Simulation summary

| formula | case | functional | Cu 4s component of the MO hosting the attached electron after geometry relaxation of the anion [%] | C 2p component of the MO hosting the attached electron after geometry relaxation of the anion [%] | Cu 3d component of the MO hosting the attached electron after geometry relaxation of the anion [%] | C 2s component of the MO hosting the attached electron after geometry relaxation of the anion [%] | portion of the geometry-optimised anion's extra-electron orbital falling outside the shells occupied in the free atoms [%] | rms radius of the added electron's orbital at the anion equilibrium geometry [angstrom] |
|---|---|---|---|---|---|---|---|---|
| gaseous CuEt | name: ethylcopper | ωB97M-V//ωB97X-D3(BJ) | 57 | 13 | 4 | 4 | 21 | 2.9 |